Computed values

r²SCAN+rVV10 gives the reaction Si-C + H2 → Si-H + H-C of one molecule with one Si-C bond in hydrogenated a-SiCN containing 39 atom % H (Si<sub>36</sub>N<sub>22</sub>C<sub>28</sub>H<sub>54</sub> supercell) (at a representative 1.92 Å Si–C bond, with the attacked Si coordinated by 2 N and 2 C, and the leaving C by 4 Si at 98°, 106° and 108° to that bond) (remark: the glass is a bond-switching model; other bonds change too) a change in zero-point energy from the isolated gas molecule and empty glass to the transition state of 0.16 eV.

r²SCAN+rVV10 gives the reaction Si-O + HCl → Si-Cl + H-O of one molecule with one Si-O bond in methyl-terminated OSG (SiCOH) with Me/Si ≈ 0.33 (Si<sub>30</sub>C<sub>10</sub>O<sub>55</sub>H<sub>30</sub> cell) (site selected as typical, Si–O distance 1.62 Å, first shell of 4 O for the attacked Si and 2 Si for the leaving O, Si–O–Si = 137°) (remark: the glass is a bond-switching model; the highest of 2 saddles; rough, as the saddle's unstable mode wasn't resolved; a higher saddle may lie on the way) a change in zero-point energy from the isolated gas molecule and empty glass to the transition state of 0.13 eV.

r²SCAN+rVV10 predicts that the reaction Si-O + HF → Si-F + H-O of one molecule with one Si-O bond in low-density non-crystalline SiO<sub>2</sub> (one bond selected for low E<sub>TS</sub>, r = 1.62 Å, CN(attacked Si) = 4 O, CN(leaving O) = 2 Si, θ(Si–O–Si) = 129°) (remark: the glass is a bond-switching model; the attacked bond doesn't fully break) has a change in zero-point energy from the isolated gas molecule and empty glass to the transition state of -0.01 eV and a change in zero-point energy on reaction (from the free molecule and the empty glass) of 0.11 eV.

r²SCAN+rVV10 predicts that the reaction Si-Si + HCl → Si-Cl + H-Si of one molecule with one Si-Si bond in hydrogenated amorphous silicon carbide (SiC:H) with 42% H (modelled as Si40C44H60) (at one 2.28 Å bond picked for a low transition state, with the attacked Si bonded to 2 C and 2 Si, and the leaving Si to 3 C and 1 Si at angles of 103°, 112° and 117° to the bond) (remark: the glass is a bond-switching model; other bonds change too) has a change in zero-point energy from the isolated gas molecule and empty glass to the transition state of -0.02 eV and a change in zero-point energy on reaction (from the free molecule and the empty glass) of 0.08 eV.

r²SCAN+rVV10 gives the reaction C2H5O* + H2 → EtOH + H* at a full inhibitor layer of ethanol (bound by EtOH + OH* → C2H5O* + H2O; 5.4 per nm²) on OH-terminated amorphous Al<sub>2</sub>O<sub>3</sub> (7.2 OH nm⁻²) (lateral cell area: 1.11 nm²) (remark: one patch of a glass that a learned potential made; the reference surface relaxed to a lower form; the slab has a lower form) a ZPE correction to the transition-state energy, relative to the separated reactants of 0.13 eV.

r²SCAN+rVV10 gives the reaction O-H* + WF6 → O-WF5* + HF (first ligand exchange) on hydroxylated wurtzite ZnO(0001), OH_br density = 5.6 nm⁻² (br = bridging) (1.08 nm² slab cell) (remark: the polar slab has an unscreened field) a ZPE correction to the transition state energy, referenced to the separated reactants of 0.01 eV and a zero-point energy correction to the reaction energy from the separated reactants to the separated products of -0.01 eV.

r²SCAN+rVV10 predicts that the reaction Si-N + HF → Si-F + H-N of one molecule with one Si-N bond in amorphous Si2N2O (at one 1.75 Å bond picked as typical, with the attacked Si bonded to 4 N, and the leaving N to 3 Si at angles of 109° and 121° to the bond) (remark: a learned potential made the glass; the attacked bond doesn't fully break) has a change in zero-point energy from the isolated gas molecule and empty glass to the transition state of -0.02 eV and a change in zero-point energy on reaction (from the free molecule and the empty glass) of 0.15 eV.

r²SCAN+rVV10 predicts that the reaction Si-H + H2O → Si-OH + H2 of one molecule with one Si-H bond in amorphous SiN:H containing 20 at.% hydrogen (modeled as Si<sub>44</sub>N<sub>62</sub>H<sub>26</sub>) (for one reaction site picked to give a low-energy transition state, where H bonded to 1 Si is displaced from Si bonded to 1 H and 3 N, breaking a 1.48 Å bond) (remark: the glass is a bond-switching model; other bonds change too) has a change in zero-point energy from the isolated gas molecule and empty glass to the transition state of 0.03 eV.